Task: estimate the harmonic transition-state theory on r2SCAN+rVV10//rev-vdW-DF2 result for Mo(NH3)Br2* dissociation to Mo(NH2)Br2* and H* on the Mo/N termination of β-Mo2N(001) (remark: the same calculation in rev-vdW-DF2 missed its lab check on barriers; the barrier may be too low, as DFT didn't follow the whole path).
Answer: log₁₀ of the forward rate constant kf (s⁻¹) at 200 °C 2.0, log₁₀ of the forward rate constant kf (s⁻¹) at 300 °C 3.9, log₁₀ of the forward rate constant kf (s⁻¹) at 400 °C 5.2 and log10 of the reverse reaction rate per site in s⁻¹ at unit coverages and 300 °C 0.1

Task: estimate the harmonic transition-state theory on r2SCAN+rVV10//rev-vdW-DF2 result for the reaction Ru(Me-amd)2(CO)2* → Ru(Me-amd)2(CO)* + CO* on Ru(10-15) (Me-amd: N,N'-dimethylacetamidinate) (remark: the same calculation in rev-vdW-DF2 missed its lab check on barriers; DFT didn't follow the whole path).
Answer: log₁₀ of the forward rate constant kf (s⁻¹) at 200 °C 7.1, log₁₀ of the forward rate constant kf (s⁻¹) at 300 °C 8.1, log₁₀ of the forward rate constant kf (s⁻¹) at 400 °C 8.8, log10 of the reverse reaction rate per site in s⁻¹ at unit coverages and 300 °C -3.3 and log10 γ at 300 °C, γ = reaction probability per gas-surface collision 0.0

Q: What does harmonic transition-state theory on rev-vdW-DF2 give for the surface reaction SiHCH2CHCH2_ads → SiCH2CHCH2_ads + H_ads on CoSi(100), Co/Si termination (remark: this method missed its lab check on barriers)?
A: The log₁₀ of the forward rate constant kf (s⁻¹) at 200 °C is 10.4, the log₁₀ of the forward rate constant kf (s⁻¹) at 300 °C is 10.9, the log₁₀ of the forward rate constant kf (s⁻¹) at 400 °C is 11.3 and the log10 of the reverse reaction rate per site in s⁻¹ at unit coverages and 300 °C is 12.9.

Q: What does harmonic transition-state theory on optB88-vdW//rev-vdW-DF2 give for Si(CH3)(CHCH2)(a) → SiCH3(a) + CH2CH(a), θ-CuAl2(001), Al termination (remark: the same calculation in rev-vdW-DF2 missed its lab check on barriers)?
A: The log₁₀ of the forward rate constant kf (s⁻¹) at 200 °C is 2.9, the log₁₀ of the forward rate constant kf (s⁻¹) at 300 °C is 4.7, the log₁₀ of the forward rate constant kf (s⁻¹) at 400 °C is 6.0 and the log10 of the reverse reaction rate per site in s⁻¹ at unit coverages and 300 °C is 2.7.

Task: estimate the harmonic transition-state theory on optB88-vdW//rev-vdW-DF2 result for the reaction MoO(OH)Cl2* → MoOCl2* + OH* on Mo(321) (remark: the same calculation in rev-vdW-DF2 missed its lab check on barriers; further bonds break past the saddle).
Answer: log₁₀ of the forward rate constant kf (s⁻¹) at 200 °C 8.4, log₁₀ of the forward rate constant kf (s⁻¹) at 300 °C 9.2, log₁₀ of the forward rate constant kf (s⁻¹) at 400 °C 9.8 and log10 of the reverse reaction rate per site in s⁻¹ at unit coverages and 300 °C 5.2

Task: estimate the harmonic transition-state theory on RPBE//rev-vdW-DF2 result for the reaction AlH* → Al* + H* on Al/Sc-terminated Al3Sc(111).
Answer: log₁₀ of the forward rate constant kf (s⁻¹) at 200 °C 8.9, log₁₀ of the forward rate constant kf (s⁻¹) at 300 °C 9.6, log₁₀ of the forward rate constant kf (s⁻¹) at 400 °C 10.1 and log10 of the reverse reaction rate per site in s⁻¹ at unit coverages and 300 °C 8.1

Task: estimate the harmonic transition-state theory on optB88-vdW//rev-vdW-DF2 result for the reaction Ru(tmm)(CO)* → Ru(CO)* + tmm* on Ru/Si-terminated CsCl-type RuSi(110) (tmm: trimethylenemethane) (remark: the same calculation in rev-vdW-DF2 missed its lab check on barriers; the barrier may be too low, as DFT didn't follow the whole path; DFT didn't follow the whole path).
Answer: log₁₀ of the forward rate constant kf (s⁻¹) at 200 °C -5.7, log₁₀ of the forward rate constant kf (s⁻¹) at 300 °C -2.4, log₁₀ of the forward rate constant kf (s⁻¹) at 400 °C -0.1 and log10 of the reverse reaction rate per site in s⁻¹ at unit coverages and 300 °C 4.1

Q: What does harmonic transition-state theory on optB88-vdW//rev-vdW-DF2 give for cleavage of hydrogen from surface-bound CH3C(CH2)CH3, with CH3C(CH)CH3 and H both staying adsorbed, on Al3Ti(110) terminated by aluminum (remark: the same calculation in rev-vdW-DF2 missed its lab check on barriers; the surface itself rearranges)?
A: The log₁₀ of the forward rate constant kf (s⁻¹) at 200 °C is 1.1, the log₁₀ of the forward rate constant kf (s⁻¹) at 300 °C is 2.8, the log₁₀ of the forward rate constant kf (s⁻¹) at 400 °C is 4.1, the log10 of the reverse reaction rate per site in s⁻¹ at unit coverages and 300 °C is 4.2 and the log10 γ at 300 °C, γ = reaction probability per gas-surface collision is -8.3.

Task: estimate the harmonic transition-state theory on r2SCAN+rVV10//rev-vdW-DF2 result for the reaction CHC(O)CHO* → CHC(O)CO* + H* on Cu(111) (remark: the same calculation in rev-vdW-DF2 missed its lab check on barriers).
Answer: log₁₀ of the forward rate constant kf (s⁻¹) at 200 °C 3.7, log₁₀ of the forward rate constant kf (s⁻¹) at 300 °C 5.4, log₁₀ of the forward rate constant kf (s⁻¹) at 400 °C 6.6 and log10 of the reverse reaction rate per site in s⁻¹ at unit coverages and 300 °C 8.8

Task: estimate the harmonic transition-state theory on rev-vdW-DF2 result for the reaction C2H5* → CH3* + CH2* on Si-terminated Mo3Si(110) (remark: this method missed its lab check on barriers).
Answer: log₁₀ of the forward rate constant kf (s⁻¹) at 200 °C -7.1, log₁₀ of the forward rate constant kf (s⁻¹) at 300 °C -3.8, log₁₀ of the forward rate constant kf (s⁻¹) at 400 °C -1.4 and log10 of the reverse reaction rate per site in s⁻¹ at unit coverages and 300 °C -2.3

Task: estimate the harmonic transition-state theory on optB88-vdW//rev-vdW-DF2 result for the reaction CO* → C* + O* on Ir(111) precovered with 3.9 CH per nm² (lateral cell area: 1.03 nm²) (remark: the same calculation in rev-vdW-DF2 missed its lab check on clean surfaces' barriers).
Answer: log₁₀ of the forward rate constant kf (s⁻¹) at 200 °C -24.8, log₁₀ of the forward rate constant kf (s⁻¹) at 300 °C -18.4, log₁₀ of the forward rate constant kf (s⁻¹) at 400 °C -13.9, log10 of the reverse reaction rate per site in s⁻¹ at unit coverages and 300 °C -2.0 and log10 of the reactive sticking coefficient at 300 °C, neglecting site blocking by the layer -17.7

Q: What does harmonic transition-state theory on rev-vdW-DF2 give for the W(110) surface reaction step Al(CH3)2(s) + WO2Cl2(s) → Al(CH3)2Cl(s) + WO2Cl(s), with (s) denoting an adsorbed surface species (remark: this method missed its lab check on barriers; a pose with a barely broken bond is lower; only an estimate, as no saddle converged)?
A: The log10 of the site-normalized forward rate constant in s⁻¹ at unit coverages, 200 °C is 11.2, the log10 of the site-normalized forward rate constant in s⁻¹ at unit coverages, 300 °C is 11.3 and the log10 of the site-normalized forward rate constant in s⁻¹ at unit coverages, 400 °C is 11.5.

Task: estimate the harmonic transition-state theory on rev-vdW-DF2 result for the reaction CHNH* → CNH* + H* on Si-terminated C54-TiSi2(111) (remark: this method missed its lab check on barriers).
Answer: log₁₀ of the forward rate constant kf (s⁻¹) at 200 °C 0.2, log₁₀ of the forward rate constant kf (s⁻¹) at 300 °C 2.5 and log₁₀ of the forward rate constant kf (s⁻¹) at 400 °C 4.1

Task: estimate the harmonic transition-state theory on optB88-vdW//rev-vdW-DF2 result for the reaction Mo(CO)4* → Mo(CO)3* + CO* on Si-terminated tetragonal MoSi2(112) (remark: the same calculation in rev-vdW-DF2 missed its lab check on barriers).
Answer: log₁₀ of the forward rate constant kf (s⁻¹) at 200 °C 3.5, log₁₀ of the forward rate constant kf (s⁻¹) at 300 °C 5.3, log₁₀ of the forward rate constant kf (s⁻¹) at 400 °C 6.5 and log10 of the reverse reaction rate per site in s⁻¹ at unit coverages and 300 °C 1.8

Q: What does harmonic transition-state theory on optB88-vdW//rev-vdW-DF2 give for dissociation of adsorbed CH3CHC into adsorbed CH2CHC and an adsorbed H atom on Si-terminated IrSi(011) (axes b < a < c) (remark: the same calculation in rev-vdW-DF2 missed its lab check on barriers)?
A: The log₁₀ of the forward rate constant kf (s⁻¹) at 200 °C is 3.6, the log₁₀ of the forward rate constant kf (s⁻¹) at 300 °C is 5.2, the log₁₀ of the forward rate constant kf (s⁻¹) at 400 °C is 6.4 and the log10 of the reverse reaction rate per site in s⁻¹ at unit coverages and 300 °C is 4.7.

Q: What does harmonic transition-state theory on rev-vdW-DF2 give for the step from cyclo[CCCH2CH2CCCH2CH]* and O* (initial state) to cyclo[CCCH2CHCCCHCH2]* and OH* (final state) on the Rh(211) facet (remark: this method missed its lab check on barriers)?
A: The log10 of the site-normalized forward rate constant in s⁻¹ at unit coverages, 200 °C is 0.0, the log10 of the site-normalized forward rate constant in s⁻¹ at unit coverages, 300 °C is 2.3, the log10 of the site-normalized forward rate constant in s⁻¹ at unit coverages, 400 °C is 3.9 and the log10 of the reverse reaction rate per site in s⁻¹ at unit coverages and 300 °C is 0.3.

Task: estimate the harmonic transition-state theory on optB88-vdW//rev-vdW-DF2 result for cleavage of hydrogen from surface-bound CH3NHCH, with CH3NHC and H both staying adsorbed, on CoSi2(111) terminated by silicon (remark: the same calculation in rev-vdW-DF2 missed its lab check on barriers).
Answer: log₁₀ of the forward rate constant kf (s⁻¹) at 200 °C 5.0, log₁₀ of the forward rate constant kf (s⁻¹) at 300 °C 6.6, log₁₀ of the forward rate constant kf (s⁻¹) at 400 °C 7.8 and log10 of the reverse reaction rate per site in s⁻¹ at unit coverages and 300 °C 5.6

Q: What does harmonic transition-state theory on rev-vdW-DF2 give for the reaction C2H2* → 2 CH* on Co(0001) (remark: this method missed its lab check on barriers)?
A: The log₁₀ of the forward rate constant kf (s⁻¹) at 200 °C is 0.8, the log₁₀ of the forward rate constant kf (s⁻¹) at 300 °C is 3.0, the log₁₀ of the forward rate constant kf (s⁻¹) at 400 °C is 4.5, the log10 of the reverse reaction rate per site in s⁻¹ at unit coverages and 300 °C is 6.5 and the log10 γ at 300 °C, γ = reaction probability per gas-surface collision is 0.0.

Q: What does harmonic transition-state theory on rev-vdW-DF2 give for the reaction CH2CHC* → CHCHC* + H* on Ni/Si-terminated NiSi(111) (remark: this method missed its lab check on barriers)?
A: The log₁₀ of the forward rate constant kf (s⁻¹) at 200 °C is 3.5, the log₁₀ of the forward rate constant kf (s⁻¹) at 300 °C is 5.2, the log₁₀ of the forward rate constant kf (s⁻¹) at 400 °C is 6.5 and the log10 of the reverse reaction rate per site in s⁻¹ at unit coverages and 300 °C is 2.5.

Q: What does harmonic transition-state theory on RPBE//rev-vdW-DF2 give for the reaction CCHCHCHC* → CCHCHCC* + H* on Al/Rh-terminated RhAl(110)?
A: The log₁₀ of the forward rate constant kf (s⁻¹) at 200 °C is -6.3, the log₁₀ of the forward rate constant kf (s⁻¹) at 300 °C is -3.0, the log₁₀ of the forward rate constant kf (s⁻¹) at 400 °C is -0.6 and the log10 of the reverse reaction rate per site in s⁻¹ at unit coverages and 300 °C is 1.8.

Q: What does harmonic transition-state theory on optB88-vdW//rev-vdW-DF2 give for the reaction Co(iPr-dad)2* → Co(CH3CH(CH3)NCHCHNC(CH3)CH3)(iPr-dad)* + H* on Al/Co-terminated CoAl(110) (iPr-dad: 1,4-diisopropyl-1,4-diazabutadiene) (remark: the same calculation in rev-vdW-DF2 missed its lab check on barriers; the program warned about an electronic state)?
A: The log₁₀ of the forward rate constant kf (s⁻¹) at 200 °C is 11.7, the log₁₀ of the forward rate constant kf (s⁻¹) at 300 °C is 12.0, the log₁₀ of the forward rate constant kf (s⁻¹) at 400 °C is 12.2, the log10 of the reverse reaction rate per site in s⁻¹ at unit coverages and 300 °C is -7.9 and the log10 γ at 300 °C, γ = reaction probability per gas-surface collision is 0.0.

Q: What does harmonic transition-state theory on rev-vdW-DF2 give for the reaction cyclo[CCHCHCHCH]* → cyclo[CCCHCHCH]* + H* on Ni-terminated δ-Ni2Si(100) (axes b < a < c) (remark: this method missed its lab check on barriers)?
A: The log₁₀ of the forward rate constant kf (s⁻¹) at 200 °C is 6.9, the log₁₀ of the forward rate constant kf (s⁻¹) at 300 °C is 8.1, the log₁₀ of the forward rate constant kf (s⁻¹) at 400 °C is 8.9 and the log10 of the reverse reaction rate per site in s⁻¹ at unit coverages and 300 °C is 8.6.

Q: What does harmonic transition-state theory on RPBE//rev-vdW-DF2 give for the reaction Pt(acac)2* + H* → Pt(acac)* + Hacac* on Si-terminated PtSi(011) (axes b < a < c) (Hacac: acetylacetone (enol), acac: acetylacetonate) (remark: a much lower path may exist; DFT didn't follow the whole path)?
A: The log10 of the site-normalized forward rate constant in s⁻¹ at unit coverages, 200 °C is -8.9, the log10 of the site-normalized forward rate constant in s⁻¹ at unit coverages, 300 °C is -5.3, the log10 of the site-normalized forward rate constant in s⁻¹ at unit coverages, 400 °C is -2.8 and the log10 of the reverse reaction rate per site in s⁻¹ at unit coverages and 300 °C is -20.0.

Task: estimate the harmonic transition-state theory on rev-vdW-DF2 result for the reaction cyclo[CH(Si)CHCHCHCH]* → (Cp)* + Si* on Si-terminated ZrSi2(021) (axes c < a < b) (remark: this method missed its lab check on barriers; the saddle has no imaginary mode on a rigid slab).
Answer: log₁₀ of the forward rate constant kf (s⁻¹) at 200 °C 9.1, log₁₀ of the forward rate constant kf (s⁻¹) at 300 °C 9.7, log₁₀ of the forward rate constant kf (s⁻¹) at 400 °C 10.0 and log10 of the reverse reaction rate per site in s⁻¹ at unit coverages and 300 °C 8.4